| crystal | case | theory | Bader charge of the reacting La atom at the transition state [e] | Bader charge of the reacting Cl atom at the transition state [e] | Bader charge of the reacting Zn atom at the transition state [e] | Bader charge of the reacting C atom at the transition state [e] |
|---|---|---|---|---|---|---|
| LaCl3(10-10) facet | ligand transfer Cl* + Zn(C2H5)2 → C2H5* + ZnCl(C2H5), which hands C2H5 to a top La atom (originally bonded to 8 Cl), 1.96 nm² cell | r²SCAN+rVV10 | 2.06 | -0.73 | 0.94 | -0.41 |